Simulation summary

With r²SCAN + dilute-defect thermodynamics, we obtain for cubic intermetallic PtAl (No. 198) (0.2 at% Al above stoichiometry) (remark: this method missed its lab check on diffusion in compounds) an effective activation energy at 300 °C of diffusion by the Al vacancy, formation plus migration of 3.91 eV, an effective activation energy at 300 °C of diffusion by the Pt vacancy, formation plus migration of 2.74 eV, an effective activation energy at 300 °C of diffusion by the Al antisite-vacancy pair, formation plus migration of 2.76 eV, an effective activation energy at 300 °C of diffusion by the Pt antisite-vacancy pair, formation plus migration of 7.73 eV, an effective activation energy at 300 °C of diffusion by the Al interstitial, formation plus migration of 4.04 eV and an effective activation energy at 300 °C of diffusion by the Pt interstitial, formation plus migration of 6.30 eV.

Calculations on cation-codoped polar orthorhombic ZrO2 containing Gd (12.5% of cation sites) and Nb (12.5% of cation sites) (fully relaxed, single Zr24Gd4Nb4O64 SQS) with r²SCAN+rVV10 (remark: not checked against measurements) yield a mean optical permittivity of 5.15.